Within r²SCAN, AlZr (P4/mmm) ([001] axis strained uniaxially by +1.6%) is found to have an electronic density of states near the Fermi level (within about 0.2 eV) of 0.675 states/eV per atom, an avg. Fermi velocity vF of 5.292 10⁵ m/s, an E_strained − E_unstrained of 1.562 meV/atom and a uniaxial tensile stress (negative in compression) of 1.483 GPa.
Within MS2, In2O (Pn-3m) is found to have an electronic density of states near the Fermi level (within about 0.2 eV) of 0.478 states/eV per atom.
Within r²SCAN, γ-Nb4N3 (I4/mmm) ((001) biaxial strain, ε = +3%) is found to have an electronic density of states near the Fermi level (within about 0.2 eV) of 0.394 states/eV per atom.
Cu2InNaO4 (Amm2) was studied in GGA-PBEsol, where its electronic density of states near the Fermi level (within about 0.2 eV) equals 0.243 states/eV per atom.
InAlGa2As3Sb (Pmm2) ((010) biaxial strain, ε = -4.5%) was studied in GGA-PBE, where its electronic density of states near the Fermi level (within about 0.2 eV) equals 0.086 states/eV per atom.
CaF2-type Ga2Pt (lattice fixed to that of PtAl2) was studied in GGA-PBE, where its electronic density of states near the Fermi level (within about 0.2 eV) equals 0.372 states/eV per atom and its avg. Fermi velocity vF equals 10.76 10⁵ m/s.
TiCoNiSi6 (P3m1) (+2% uniaxial strain along [1-100], other dimensions held) was studied in GGA-PBEsol (remark: doubtful: the average over energy may be far from the value at the Fermi level itself, and can even change the other way), where its electronic density of states near the Fermi level (within about 0.2 eV) equals 0.266 states/eV per atom.
Bi2Tl (P6/mmm) was studied in vdW-DF-cx, where its electronic density of states near the Fermi level (within about 0.2 eV) equals 0.488 states/eV per atom and its avg. Fermi velocity vF equals 10.48 10⁵ m/s.
Within r²SCAN, SrAl2PbO6 (P4/mmm) is found to have an electronic density of states near the Fermi level (within about 0.2 eV) of 0.507 states/eV per atom.
Within WC, Mo2WTa2 (I4mm) ((001) biaxial strain, ε = +1.5%) is found to have an electronic density of states near the Fermi level (within about 0.2 eV) of 0.518 states/eV per atom.
SnInAu2Sb2 (R3m) ([0001] axis strained uniaxially by -1.5%) was studied in PBE+D3(BJ), where its electronic density of states near the Fermi level (within about 0.2 eV) equals 0.414 states/eV per atom.
Within LDA, RuPdNi2Ge4 (Pm) is found to have an electronic density of states near the Fermi level (within about 0.2 eV) of 0.362 states/eV per atom.
CdAg2Mg (Fm-3m) was studied in LDA, where its electronic density of states near the Fermi level (within about 0.2 eV) equals 0.253 states/eV per atom and its avg. Fermi velocity vF equals 13.91 10⁵ m/s.
Within GGA-PBE, hcp Ir is found to have an electronic density of states near the Fermi level (within about 0.2 eV) of 1.225 states/eV per atom and an E − E_fcc of 74.80 meV/atom.
SiGe (P63/mmc) was studied in GGA-PBEsol, where its electronic density of states near the Fermi level (within about 0.2 eV) equals 0.364 states/eV per atom, its Hill shear modulus equals 27.72 GPa, its Young's modulus (Voigt–Reuss–Hill average) equals 74.75 GPa and its relative energy vs. the P3m1 polymorph equals 242.8 meV/atom.
NiPdIrFe (Pmmm) was studied in GGA-PBE (remark: doubtful), where its electronic density of states near the Fermi level (within about 0.2 eV) equals 0.880 states/eV per atom.
A 2D sheet of Ge2P2Te (isotropic in-plane strain of -2.4%) was studied in LDA, where its electronic density of states near the Fermi level (within about 0.2 eV) equals 0.347 states/eV per atom, its E_strained − E_unstrained equals 14.38 meV/atom and its average in-plane stress σ2D (+ tensile, − compressive) equals -4.596 N/m.
SnIn2La (P4/mmm) ((110) biaxial strain, ε = +1.5%) was studied in TPSS (remark: doubtful: the k-mesh, or the interpolation on it, may be too coarse), where its electronic density of states near the Fermi level (within about 0.2 eV) equals 0.610 states/eV per atom and its avg. Fermi velocity vF equals 4.905 10⁵ m/s.
Al2Cd3Pd3 (Pmm2) was studied in GGA-PBE, where its electronic density of states near the Fermi level (within about 0.2 eV) equals 0.337 states/eV per atom.
Within GGA-PBE, WHfCAl (R3m) is found to have an electronic density of states near the Fermi level (within about 0.2 eV) of 0.458 states/eV per atom, an avg. Fermi velocity vF of 3.934 10⁵ m/s, a Hill shear modulus of 70.62 GPa, a Young's modulus (Voigt–Reuss–Hill average) of 185.6 GPa, a second-order elastic constant C11 of 305.2 GPa and a second-order elastic constant C12 of 90.56 GPa.
MoNbN2 (Imm2) ((001) plane strained biaxially by +3%, remaining dimensions unchanged) was studied in GGA-PBE, where its electronic density of states near the Fermi level (within about 0.2 eV) equals 0.396 states/eV per atom.
TaTiPb2O6 (P4/mmm) (at 12 gigapascals) was studied in LAK, where its electronic density of states near the Fermi level (within about 0.2 eV) equals 0.266 states/eV per atom.
Within GGA-PBE, Pt4MgLi (P-6) ((0001) plane strained biaxially by +3.6%, remaining dimensions unchanged) is found to have an electronic density of states near the Fermi level (within about 0.2 eV) of 0.560 states/eV per atom, an E_strained − E_unstrained of 43.08 meV/atom and a ⟨σ∥⟩ (tension positive) of 11.06 GPa.
NbTiO4 (Imm2) was studied in revPBE, where its electronic density of states near the Fermi level (within about 0.2 eV) equals 0.566 states/eV per atom, its spin polarisation of the electronic states near the Fermi level equals 63.62 % and its largest local spin magnetic moment μ_spin equals 0.416 Bohr magnetons.
Within rev-vdW-DF2, HfSi2 (Fm-3m) is found to have an electronic density of states near the Fermi level (within about 0.2 eV) of 0.766 states/eV per atom, an avg. Fermi velocity vF of 4.316 10⁵ m/s and a relative energy vs. the Cmcm polymorph of 816.7 meV/atom.
Within GFN1-xTB (tight binding), Nb2Se3 (P2_1/m) ((001) biaxial strain, ε = -0.5%) is found to have an electronic density of states near the Fermi level (within about 0.2 eV) of 0.924 states/eV per atom, an E_strained − E_unstrained of 0.043 meV/atom and a ⟨σ∥⟩ (tension positive) of -0.408 GPa.
Within LDA, NbMo2ZrN4 (Cmmm) (lattice fixed to that of ZrTi2NbN4) is found to have an electronic density of states near the Fermi level (within about 0.2 eV) of 0.577 states/eV per atom.
cubic TbH2 ((111) biaxial strain, ε = -0.75%) was studied in LDA (VWN) (remark: not the ground state; doubtful: the cells may differ in a second way, such as a distortion that only some of them made, so their differences needn't come from the stated change), where its electronic density of states near the Fermi level (within about 0.2 eV) equals 3.808 states/eV per atom.
Within MS2, PtNi3SiGe3 (Pm) (+0.8% biaxial strain in the (001) plane) is found to have an electronic density of states near the Fermi level (within about 0.2 eV) of 0.289 states/eV per atom.
Within LDA, PbSi2 (I4/mmm) is found to have an electronic density of states near the Fermi level (within about 0.2 eV) of 0.469 states/eV per atom.
Within GGA-PBE, rock-salt VC ((001) plane strained biaxially by +1.6%, remaining dimensions unchanged) is found to have an electronic density of states near the Fermi level (within about 0.2 eV) of 0.603 states/eV per atom, an avg. Fermi velocity vF of 4.427 10⁵ m/s, an E_strained − E_unstrained of 10.85 meV/atom and a ⟨σ∥⟩ (tension positive) of 11.20 GPa.
AlRuBi2O6 (C2/m) was studied in LDA, where its electronic density of states near the Fermi level (within about 0.2 eV) equals 0.421 states/eV per atom.